DFT (PBEsol) gives rhombohedral GaAl<sub>6</sub>As<sub>5</sub>Sb<sub>2</sub> (R3m) (-1.6% biaxial strain in the (0001) plane) an energy relative to the unstrained structure of 5.718 meV atom⁻¹ and a direction-averaged in-plane stress σ<sub>ip</sub> (positive for tension) of -2.349 GPa.

MACE-MPA-0 (machine-learned potential) gives rhombohedral ScBi<sub>2</sub>GaO<sub>6</sub> (R-3) (-2% biaxial strain in the (0001) plane) an energy relative to the unstrained structure of 9.600 meV atom⁻¹ and a direction-averaged in-plane stress σ<sub>ip</sub> (positive for tension) of -5.904 GPa.

GFN1-xTB (tight binding) gives trigonal Ga<sub>6</sub>P<sub>5</sub>As (P3m1) (+2% biaxial strain in the (0001) plane, other dimensions held) an energy relative to the unstrained structure of 8.962 meV atom⁻¹ and a direction-averaged in-plane stress σ<sub>ip</sub> (positive for tension) of 3.008 GPa.

r2SCAN meta-GGA predicts that K4ZnAsP (R3m) (+3% uniaxial strain along [11-20], other dimensions held) has an energy relative to the unstrained structure of 2.783 meV atom⁻¹ and a uniaxial normal stress (compression negative) of 0.886 GPa.

DFT (PBE) gives rhombohedral ordered AlAs<sub>0.5</sub>Sb<sub>0.5</sub> (R3m) (+0.8% biaxial strain in the (10-10) plane) an energy relative to the unstrained structure of 1.258 meV atom⁻¹ and a direction-averaged in-plane stress σ<sub>ip</sub> (positive for tension) of 0.938 GPa.

PET-OMat-S (machine-learned potential) gives monoclinic Ga<sub>2</sub>AlSb<sub>3</sub> (Pm) (+1% uniaxial strain along [001]) an energy relative to the unstrained structure of 0.811 meV atom⁻¹ and a uniaxial normal stress (compression negative) of 0.870 GPa.

DFT (PBE) gives rhombohedral ordered PbS<sub>0.5</sub>Se<sub>0.5</sub> (R-3m) (+4.5% uniaxial strain along [0001], other dimensions held) an energy relative to the unstrained structure of 12.52 meV atom⁻¹ and a uniaxial normal stress (compression negative) of 3.186 GPa.

DFT (PBE) gives tetragonal LiAgSe (P4/nmm) (+1% biaxial strain in the (001) plane) an energy relative to the unstrained structure of 0.817 meV atom⁻¹ and a direction-averaged in-plane stress σ<sub>ip</sub> (positive for tension) of 0.712 GPa.

DFT (PBEsol) predicts that rhombohedral ordered InP<sub>0.25</sub>As<sub>0.75</sub> (R3m) (+1.2% uniaxial strain along [11-20]) has an energy relative to the unstrained structure of 0.876 meV atom⁻¹ and a uniaxial normal stress (compression negative) of 0.874 GPa.

PET-MAD-S 1.6 (machine-learned potential) predicts that ZrVW (Imma) (-0.5% biaxial strain in the (001) plane) has an energy relative to the unstrained structure of 0.618 meV atom⁻¹ and a direction-averaged in-plane stress σ<sub>ip</sub> (positive for tension) of -1.136 GPa.

MACE-MPA-0 (machine-learned potential) predicts that tetragonal Ni<sub>5</sub>Pd<sub>3</sub> (I4/mmm) (+1% biaxial strain in the (001) plane) has an energy relative to the unstrained structure of 1.481 meV atom⁻¹ and a direction-averaged in-plane stress σ<sub>ip</sub> (positive for tension) of 1.813 GPa.

DFT-LDA gives a sheet of BiSbSe<sub>2</sub>Te (+2.25% biaxial strain in its plane) an energy relative to the unstrained structure of 7.437 meV atom⁻¹ and a mean in-plane stress (σ<sub>xx</sub> + σ<sub>yy</sub>)/2 (negative in compression) of 1.759 N/m.

PET-OMat-S+D3(BJ) (machine-learned potential) gives orthorhombic AuAlSe<sub>2</sub> (Pmn2<sub>1</sub>) (+1.2% uniaxial strain along [100]) an energy relative to the unstrained structure of 0.737 meV atom⁻¹ and a uniaxial normal stress (compression negative) of 0.862 GPa.

DFT (PBEsol) gives monoclinic Ta<sub>3</sub>NbN<sub>4</sub>O<sub>4</sub> (Cm) (+1% biaxial strain in the (001) plane) an energy relative to the unstrained structure of 3.703 meV atom⁻¹ and a direction-averaged in-plane stress σ<sub>ip</sub> (positive for tension) of 4.634 GPa.

PET-MAD-S 1.6+D3(BJ) (machine-learned potential) gives SiGeN2O (Cc) (+2% uniaxial strain along [100], other dimensions held) an energy relative to the unstrained structure of 3.530 meV atom⁻¹ and a uniaxial normal stress (compression negative) of 4.509 GPa.

DFT-LDA predicts that hexagonal ZrSeTe (P-6m2) (+1% uniaxial strain along [11-20]) has an energy relative to the unstrained structure of 0.209 meV atom⁻¹ and a uniaxial normal stress (compression negative) of 0.441 GPa.